Calculated properties

1. In₃AlAs₄ [P-43m], Co interstitial (Coᵢ), chemically ordered alloy: r2SCAN+rVV10 with HSE06 band edges (remark: a lower state may be missing; a further charge may be stable) minimum stable charge state 0.00 e
2. RuCl⁺ formation from gas-phase RuOCl (e⁻ + RuOCl → RuCl⁺ + O + 2e⁻): r2SCAN-D4//ωB97X-D3(BJ) (remark: not checked against measurements; a ground state's spin is unsure) thermochemical onset at 0 K 13.25 eV
3. Cu [Fm-3m], Ru-B pair (Ru on Cu's site and interstitial B), 108-site supercell: PBEsol on rescaled r2SCAN geometries (remark: not checked against measurements; the lone B has another site of nearly the same energy; only an order of magnitude, with no vibrational entropy) equilibrium log₁₀[c_pair/(c1 c2)] in dilute solution at 100 °C (c1 and c2 for unpaired atoms, all concentrations per host atom) 11.9, equilibrium log₁₀[c_pair/(c1 c2)] in dilute solution at 400 °C (c1 and c2 for unpaired atoms, all concentrations per host atom) 6.9
4. oxygen-vacancy–hydrogen complex near the interface of an amorphous Al₂O₃ film on amorphous InGaZnO₄, 1.5 Å from interface 1 on the amorphous InGaZnO₄ side: DFT (r2SCAN) (remark: one site in one model; a nearby site is lower; a lower state of another sort isn't counted; a lower structure may be missing; the passivant doesn't stay bonded at the defect; not checked against measurements) energy change on passivation, atoms exchanged with H₂ molecules, Fermi level at midgap of amorphous InGaZnO₄ (negative if exothermic) -1.57 eV
5. a free-standing (001) film of 8 cation layers cut from polar orthorhombic (Pca21) HfO2, polar axis c, with 2 H2O taken up on each face per 26 Å² cell, faces named by its polarization as cut: r2SCAN+rVV10 (remark: not checked against measurements; the film left that phase as it relaxed, and what it became depends on the search) mean bond distance from O to its 3 nearest-neighbor cations at the surface the polarization points toward 2.08 Å, average Bader charge of 3-fold coordinated O on the positive polar surface -1.29 e, ⟨d(M–OH)⟩ for μ_2-OH on the P+ face 2.18 Å, mean q_Bader of OH bound to 2 cations (P+ surface) -0.69 e
6. non-crystalline Si₃N₄ with 4.3 surface NH₂ and 4.3 surface NH per square nanometer, full inhibitor layer of 2,2,6,6-tetramethyl-3,5-heptanedione (enol) (bound by Hthd + NH2* → C11H19O2* + NH3), surface cell area 1.16 nm², 1.7 molecules nm⁻²: rev-vdW-DF2//r2SCAN+rVV10 (remark: r2SCAN+rVV10 missed its lab check on layers' densities and losses; one patch of a glass that a learned potential made; the slab has a lower form; this layer may not form) average energy change of the reaction per molecule -0.38 eV, reaction energy for refilling the vacancy left by the most weakly bound molecule -0.53 eV
7. W/W via interface, bcc (001) on both sides, with 8.3 N atoms/nm² at the interface, bottom-to-top order, close-packed directions parallel: DFT (r2SCAN) (remark: this method missed its lab check; an idealized interface; it has moments that may be an artifact) W_sep (weakest cleavage plane) 4.74 J/m²
8. fcc Cu(111) / 4 atomic planes of fcc Al(111) / fcc Cu(111) junction, bottom-to-top order, 9:7:9 commensurate interface supercell (surface cells per layer), max. strain 1%, layer-to-layer twist of close-packed rows 19°, then 19°, top and bottom electrodes aligned: DFT (r2SCAN) (remark: an idealized interface) net sheet charge density of the lower Cu (Bader partitioning) -6.5 e/nm², Bader charge per area on the Al (positive = electron loss) 13.0 e/nm², net Bader charge per unit area of the upper Cu -6.5 e/nm²
9. HfCo₂Si₂ [I4/mmm], DFT-r2SCAN optimised crystal structure: hybrid DFT (HSE06) resistivity–mean free path product for transport along a, constant-λ approximation 18.3 ×10⁻¹⁶ Ω m², ρ₀λ product along c (constant mean free path approximation) 9.04 ×10⁻¹⁶ Ω m², resistivity scaling figure of merit ρλ (constant-λ approximation, from orientation-averaged σ) 13.6 ×10⁻¹⁶ Ω m²
10. zinc-blende InP [F-43m], vacancy of P next to interstitial H, in its lowest form at each charge: hybrid DFT (HSE06) change in defect formation energy at -1.5% volumetric strain under hydrostatic deformation, charge state 0 -101 meV, change in defect formation energy at +1.5% volumetric strain under hydrostatic deformation, charge state 0 87 meV, strain-induced change in formation energy of the defect in charge state 0, most favourable orientation, (001) biaxial strain of -2% -426 meV, strain-induced change in formation energy of the defect in charge state 0, most favourable orientation, (001) biaxial strain of +2% -30 meV, E_form(ε = -1%) − E_form(ε = 0), uniaxial σ ∥ [110], q = 0, lowest-energy orientation -113 meV, E_form(ε = +1%) − E_form(ε = 0), uniaxial σ ∥ [110], q = 0, lowest-energy orientation -8 meV
11. CH₂C adsorbed on IrAl(110) exposing both Al and Ir atoms: r2SCAN+rVV10//rev-vdW-DF2 (remark: the same calculation in rev-vdW-DF2 missed its lab check) ΔEf [CH₄(g)/H₂(g) reference] 2.52 eV
12. polar orthorhombic (Pca21) Hf0.5Zr0.5O2 with Ga on 6.25% of the cation sites and compensating vacancies on 1.56% of the O sites, (111) film at +2% biaxial strain, one quasi-random Hf15Zr15Ga2O63 cell: r2SCAN+rVV10 Ga effective coordination number 5.1, mean bond length at Ga sites 1.979 Å, Hf effective coordination number 6.5, mean bond length at Hf sites 2.132 Å, Zr effective coordination number 6.4, mean bond length at Zr sites 2.142 Å
13. zinc-blende BP [F-43m], S on P's site, with the pure elements as reservoirs: r2SCAN with HSE06 band edges (remark: not checked against measurements) formation energy ΔEf with the Fermi level at the center of the bandgap 1.22 eV, lowest-formation-energy charge state at midgap 1 e
14. multilayer WS₂ (N = 4) in the AbA–CaC–AbA–BaB stacking arrangement, registry given bottom first, anions in caps: rev-vdW-DF2 (remark: not checked against measurements) electrostatic potential offset of layer 2 relative to layer 1 (averaged over each layer's atoms, layers labelled from the bottom) 68.4 mV, electrostatic potential offset of layer 3 relative to layer 2 (averaged over each layer's atoms, layers labelled from the bottom) -60.8 mV, electrostatic potential offset of layer 4 relative to layer 3 (averaged over each layer's atoms, layers labelled from the bottom) -8.8 mV
15. a shorted capacitor of wurtzite Al0.67Sc0.33N (0001) between Al(111) electrodes, 8 cation planes thick, ordered alloy with zigzag chains of the rarer cation, fcc Al strained to fit the film, abrupt single-domain model, with 1/3 F added for each outermost cation at its top interface, polarized away from the top interface: r2SCAN+rVV10 (remark: not checked against measurements; an electrode reconstructed) through-thickness electric field in the film (positive along P, negative against it) -4.0 MV/cm
16. CoSi2, B step (close-packed, with a triangular microfacet) on the (111) surface, fluorite structure, unreconstructed, terrace ending in a whole Si-Co-Si layer, one layer high, from the vicinal (221) surface with terraces 10.8 Å wide, third lowest-energy edge termination in PBEsol at midway chemical potentials, whose least coordinated atom is Co with 4 neighbours, with 1 fewer Si atom per period than the crystal and its terraces would have: DFT-PBEsol (remark: the same calculation in r2SCAN+rVV10 missed its lab check) formation energy per step period at the center of the chemical potential range bounded by the pure elements 1579 meV, E_step per unit length (μ midway between the pure-element limits) 420.3 meV/Å, step energy per repeat unit under Co-rich conditions (Δμ_Co = 0 relative to elemental Co) 1142 meV, step energy per repeat unit under Si-rich conditions (Δμ_Si = 0 relative to elemental Si) 2017 meV
17. a free-standing (010) film of 6 cation layers cut from polar orthorhombic (Pca21) Hf0.5Zr0.5O2, polar axis c, Hf and Zr in alternate planes, at -3% biaxial strain, bare: r2SCAN+rVV10 (remark: not checked against measurements) average surface M–O_2c bond length 2.02 Å, avg. Bader charge of surface O (CN = 2) -1.27 e, average surface M–O_3c bond length 2.08 Å, avg. Bader charge of surface O (CN = 3) -1.31 e, average surface M–O_4c bond length 2.19 Å, avg. Bader charge of surface O (CN = 4) -1.34 e
18. a-SiO₂ on a-InGaZnO₄ (model 2), O vacancy with added 2 F (charge 0; 1.5 Å into the amorphous InGaZnO4 from the interface; nearest its centre are F at 1.0 Å, Zn at 1.5 Å and F at 1.7 Å) in a stack: PBEsol on HSE06 geometries (remark: atoms' shifts narrowly missed their lab check; one small model of the interface; includes a wider rearrangement of the stack) defect-induced Zn 2p BE shift in the initial-state approximation (one atom, 1.5 Å from the defect center) 0.17 eV, defect-induced In 3d BE shift in the initial-state approximation (one atom, 2.3 Å from the defect center) 0.56 eV, defect-induced O 1s BE shift in the initial-state approximation (one atom, 2.4 Å from the defect center) 0.34 eV, defect-induced O 1s BE shift in the initial-state approximation (one atom, 2.6 Å from the defect center) 0.40 eV, defect-induced Zn 2p BE shift in the initial-state approximation (one atom, 2.9 Å from the defect center) 0.27 eV, defect-induced Ga 2p BE shift in the initial-state approximation (one atom, 2.9 Å from the defect center) -0.05 eV
19. EtNH2 adsorbed on hydroxylated α-Al2O3(0001), with 15.3 bridging OH per nm², coverage 0.73 per nm², intact: rev-vdW-DF2//r2SCAN+rVV10 (remark: not checked against measurements) E_ads (negative for stable adsorption) -0.59 eV
20. initially bare (10-10) surface of wurtzite ZnO, with 1.5 nm⁻² O each replaced by 2 Br, 1.34 nm² supercell: r2SCAN+rVV10 (remark: from a provisional projection) mean ICOHP of the intact Zn–O back bonds before modification, for surface Zn bonded to 1 Br of the added atoms -2.12 eV, ICOHP_avg,after of retained Zn–O back bonds for surface Zn coordinated by 1 added Br -2.12 eV
21. process e⁻ + AlH(AsH₃) → AlH⁻ + AsH₃ (DEA, gas phase): ωB97M-V//ωB97X-D3(BJ) (remark: not checked against measurements; the neutral has a lower form) thermochemical onset at 0 K 0.09 eV
22. antipolar orthorhombic (Pbca) Hf0.5Zr0.5O2 with Si on 3.12% of the cation sites and uncompensated vacancies on 1.56% of the O sites, stress-free, one quasi-random Zr16Hf15SiO63 cell: r2SCAN+rVV10 O effective coordination number 3.3, mean bond length at O sites 2.115 Å
23. planar-constrained hexagonal h-GaN with 33.3% of the cations replaced by Lu, fully relaxed Ga₃₂Lu₁₆N₄₈ supercell, one special quasi-random structure: r2SCAN+rVV10 unit-cell volume per cation site 24.92 Å³, c/a axial ratio 1.336
24. HfSi [Pnma], (111) surface, outer planes as cut: Hf/Si/Hf/Hf at depths of 0.0/0.1/0.4/0.7 Å, axes: 6.9 × 3.8 × 5.2 Å: r2SCAN+rVV10//rev-vdW-DF2 (remark: not checked against measurements) WF 4.02 eV